{"compound": "hexagonal Laves phase LuRe2", "system": "(10-10) surface plane, t_film = 13.8 Å", "method": "DFT-HSE06", "calculated band gap [eV]": 0.00}
{"compound": "BaSrCa4P2Sb2", "space_group": "I4mm", "method": "DFT-HSE06", "calculated band gap [eV]": 2.27}
{"compound": "KNa2P", "space_group": "Pmmn", "method": "r²SCAN+D3(BJ)", "calculated band gap [eV]": 0.83}
{"compound": "MgTe", "system": "(010) film, about 14 Å thick, with S for the outermost Te", "method": "DFT-r2SCAN", "calculated band gap [eV]": 2.49}
{"compound": "AuZn5", "space_group": "P-62m", "method": "DFT-HSE06", "calculated band gap [eV]": 0.00}
{"compound": "Zr2PdAl", "system": "(110) film, around 11 angstroms thick, outermost aluminum swapped out for silicon", "method": "HISS", "calculated band gap [eV]": 0.00}
{"compound": "RuZn4", "space_group": "I4/m", "system": "(110) surface, 17.7 Å film", "method": "HISS", "calculated band gap [eV]": 0.00}
{"compound": "LuPo", "space_group": "Fm-3m", "system": "(110) surface, 8.7 Å film", "method": "DFT-r2SCAN", "calculated band gap [eV]": 0.00}
{"compound": "SrCa3Au2Zn6", "space_group": "Pm", "method": "DFT-r2SCAN", "calculated band gap [eV]": 0.00}
{"compound": "MgCd4S3Se2", "space_group": "Cm", "method": "revM06", "calculated band gap [eV]": 3.27}
{"compound": "LaSc2Al2", "space_group": "P4/mbm", "system": "(1 0 0) surface plane, t_film = 4.3 Å", "method": "DFT-HSE06", "calculated band gap [eV]": 0.00}
{"compound": "Au2Ag12In5", "space_group": "C2/m", "system": "(0 1 0) surface plane, t_film = 7.7 Å", "method": "DFT-HSE06", "calculated band gap [eV]": 0.00}